Computed values

Q: What does r²SCAN+rVV10 with HSE06 band edges give for Au (111)/ZrSiO₄ (100) (zircon structure)?
A: The electron Schottky barrier is 2.36 eV.

Q: What does r²SCAN+rVV10 with HSE06 band edges give for a cubic CoSi₂ (111) contact to tetragonal MgGeP₂ (110) (remark: this method failed a lab check: a barrier's change between two metals on one substrate)?
A: The electron Schottky barrier is 0.968 eV and the hole Schottky barrier is 1.12 eV.